DFT results

Task: estimate the TASK result for the Ga interstitial at the a-SiO2/a-InGaZnO4 interface, structural model 2 (2.3 Å inside a-SiO2 from interface 2, O coordination number 5 (q = +3) and 1 (q = +1)) (remark: one site in one model; a metastable level in HSE06; its depth differs with its charge; the same calculation in HSE06 missed its lab check).
Answer: E(+2/+1) − E_V, with E_V of amorphous InGaZnO4 1.28 eV